At the r2SCAN+D3(BJ) level, a sheet of La2GeI2 [P-3m1] (1 layer) (remark: doubtful) shows a hole mass (harmonic mean over directions) of 0.433 m_e.

According to TASK, SrTeF6 [C2/m] (remark: doubtful) has a hole mass (harmonic mean over directions) of 1.373 m_e.

At the rVV10 level, a 2D sheet of CdI2-type SiS2 [P-3m1] (1 monolayer) (remark: doubtful: two programs disagree under rVV10) shows a hole mass (harmonic mean over directions) of 0.347 m_e.

At the DFT (r2SCAN) level, a sheet of SnAt2 [P63mc] (3 layers) shows a hole mass (harmonic mean over directions) of 2.052 m_e.

At the r2SCAN+rVV10 level, Sr2MnTeO6 [I4/m] (remark: not the ground state; doubtful) shows a hole mass (harmonic mean over directions) of 0.998 m_e.

At the WC level, K6ZnCdH10 [I-42m] shows a hole mass (harmonic mean over directions) of 1.864 m_e.

At the rVV10 level, a 2D sheet of InSbSe3 [Cmc2_1] (number of layers: 2) shows a hole mass (harmonic mean over directions) of 0.360 m_e.

At the r2SCAN+D3(BJ)+SOC level, MgCdTeSe [Cc] shows a hole mass (harmonic mean over directions) of 0.365 m_e and an energy of mixing from MgCdSe2 and MgCdTe2 in the I-42d structure of 8.285 meV/atom.

At the WC level, Ba2SrCaS4 [Cmmm] (remark: doubtful) shows a hole mass (harmonic mean over directions) of 0.528 m_e.

According to AM05, SrScAgTe3 [P2_1/m] has a hole mass (harmonic mean over directions) of 0.322 m_e.

At the optB88-vdW level, CaAg2SnS4 [I-42m] shows a hole mass (harmonic mean over directions) of 0.550 m_e.

At the DFT (r2SCAN) level, Cs2CaZn2Se4 [C2/m] (remark: doubtful) shows a hole mass (harmonic mean over directions) of 0.700 m_e.

At the AK13 level, Ca6HfSe8 [Fm-3m] shows a hole mass (harmonic mean over directions) of 0.764 m_e.

At the DFT (r2SCAN) level, Ba3SrNb2O9 [P-3m1] (remark: doubtful) shows a hole mass (harmonic mean over directions) of 1.844 m_e.

According to DFT (r2SCAN), Pb3Sn2SeTe4 [Imm2] has a hole mass (harmonic mean over directions) of 0.091 m_e.

At the rSCAN level, matlockite-type BiOCl shows a hole mass (harmonic mean over directions) of 1.011 m_e.

According to DFT (LDA), a 2D sheet of CaBi2O4 [R-3m] (number of layers: 2) has a hole mass (harmonic mean over directions) of 1.229 m_e.

According to r2SCAN+rVV10, FeWO4Cl [P4/nmm] (remark: not the ground state) has a hole mass (harmonic mean over directions) of 2.888 m_e and a largest spin moment on one atom of 3.978 μB.

According to hybrid DFT (HSE06), BaSrHfS4 [Cmmm] (remark: doubtful) has a hole mass (harmonic mean over directions) of 0.813 m_e.

At the DFT (LDA) level, CsYMnBr6 [P312] (remark: doubtful) shows a hole mass (harmonic mean over directions) of 4.106 m_e.

According to optB88-vdW, Tl4Ga4S6TeSe [Cm] (remark: doubtful) has a hole mass (harmonic mean over directions) of 1.054 m_e.

At the DFT (LDA) level, delafossite AgInO2 (remark: doubtful: the gap is so narrow that the bands may be inverted) shows a hole mass (harmonic mean over directions) of 0.804 m_e.

At the DFT (PBEsol) level, K2TlPO4 [Imm2] (remark: doubtful) shows a hole mass (harmonic mean over directions) of 1.310 m_e.

At the r2SCAN+rVV10 level, Al4PAsSb2 [Amm2] shows a hole mass (harmonic mean over directions) of 0.239 m_e.

At the DFT (PBEsol) level, NaBaSr3Ta3O12 [R-3m] (remark: doubtful) shows a hole mass (harmonic mean over directions) of 1.103 m_e.

According to vdW-DF3-opt1, a 2D sheet of Ca2PbI6 [P-31m] (1 monolayer) has a hole mass (harmonic mean over directions) of 1.406 m_e.

At the DFT (PBEsol) level, In4AlBP4As2 [P1] shows a hole mass (harmonic mean over directions) of 0.138 m_e and an energy of mixing from In2BP2As and In2AlP2As in the Cm structure of 0.968 meV/atom.

According to DFT (PBEsol), GeC7 [Cm] has a hole mass (harmonic mean over directions) of 0.553 m_e and an energy of mixing from Ge and C in the P63/mmc structure of 669.9 meV/atom.

At the r2SCAN+D3(BJ) level, HfSn3S4Se4 [Cm] shows a hole mass (harmonic mean over directions) of 0.584 m_e.

According to r2SCAN+D3(BJ), WMoSe2Te2 [C2/m] has a hole mass (harmonic mean over directions) of 1.082 m_e.

According to DFT (PBEsol), KRbCd2Ir2Cl12 [C2] (remark: doubtful) has a hole mass (harmonic mean over directions) of 2.754 m_e.

At the DFT (r2SCAN) level, K2Rb2CdP2 [R3m] shows a hole mass (harmonic mean over directions) of 2.613 m_e, a shear modulus (Hill average) of 7.52 GPa, a Young's modulus (Hill average) of 19.60 GPa, an energy of mixing from Rb4CdP2 and K4CdP2 in the R-3m structure of 6.848 meV/atom, a Poisson's ratio (Hill average) of 0.304 and a longitudinal speed of sound in a polycrystal of 3.194 km/s.